{"compound": "HfZrSeS5", "space_group": "Pm", "method": "HSE06+SOC", "intrinsic carrier concentration at 900 K [cm⁻³]": 3.4e+15}
{"compound": "Mg2SeS", "space_group": "I-42d", "method": "r2SCAN", "Fröhlich coupling constant α for electrons": 0.797, "electron-polaron binding energy Eb [meV]": 38, "electron polaron mass [m_0]": 0.28, "Frohlich coupling strength for holes": 2.25, "hole polaron binding energy [meV]": 111, "averaged LO-phonon energy ELO [meV]": 48}
{"compound": "VTiSr₃O₇", "space_group": "No. 107", "method": "r²SCAN+U and PBEsol+U", "electronic contribution to the dielectric constant": 5.63, "ε_ion": 65.3, "refractive index n": 2.37, "optical anisotropy Δn": 0.046, "sub-gap reflectivity R": 0.166, "optical polarizability [Å³ per formula unit]": 22.2}
{"compound": "Cr₂K₂O₇", "space_group": "No. 15", "method": "r2SCAN", "Fröhlich coupling constant α for electrons": 13.7, "averaged LO-phonon energy ELO [meV]": 31}